First-principles data

Task: estimate the hybrid DFT (HSE06) result for the Cu-Al compound Cu7Al3 (space group C2/m) (remark: doubtful: it includes the strain energy of another functional's geometry).
Answer: energy of formation -0.19 eV per atom

Q: What does DFT (LDA) give for the (110) surface of LiScAuAl (space group F-43m) (6.8 Å film) (remark: doubtful: it includes the strain energy of another functional's geometry)?
A: The surface energy is 1.55 J/m².

Task: estimate the PET-MAD-S 1.6 (machine-learned potential) result for Ga5Al2N5P2 (space group Cm).
Answer: volume 13.3 Å³ per atom

Q: What does DFT-PBEsol give for a thin (001)-oriented layer of Mo-Ni compound MoNi2 (thickness ≈ 8 Å, indexed as {0001} in the underlying hexagonal cell)?
A: The lattice constant a is 4.464 Å, the lattice constant b is 7.663 Å, the mean distance to the nearest neighbour is 2.503 Å and the height between the outermost atoms is 6.177 Å.